First-principles data

compound & symmetry & theory & remark & total magnetic moment per atom [μB/atom] \\
\hline
VCu2I5 & #8 & revTPSS & the magnetic order is undecided & 0.26 \\
Ta4Zn4LiNaF30 & #13 & r²SCAN & - & 0.00 \\
CaSi2Se5 & #55 & r²SCAN & - & 0.00 \\
MnBaO2 & #152 & r2SCAN+U & - & 0.00 \\
NbRh5P & P4/mmm & r²SCAN & - & 0.00 \\
Au12YLi3 & #229 & r²SCAN & - & 0.00 \\
Zn3Ni9MgTb2B3 & #191 & r²SCAN & 4f moments left out & 0.00 \\
Ba4InO & Cmcm & rev-vdW-DF2 & the magnetic order is undecided & 0.17 \\
Mg8Si7PoF48 & #2 & r²SCAN & - & 0.00 \\
HfBeAg2Te4 & #111 & HSE06 & - & 0.00 \\
Na2BaO2 & P-3m1 & r²SCAN & - & 0.00 \\
GeAs2O7 & #14 & r2SCAN+rVV10 & - & 0.00 \\
CdMgP2S6 & #5 & r2SCAN+rVV10 & - & 0.00 \\
SiB2N3 & #174 & r²SCAN & - & 0.00 \\
indium(I) chloride & #129 & r2SCAN+rVV10 & - & 0.00 \\
cesium graphite & #65 & r²SCAN & - & 0.00 \\